C5H5Cl3Ti (P21/m) was studied in HSE06+D3(BJ), where its computed Eg equals 3.82 eV.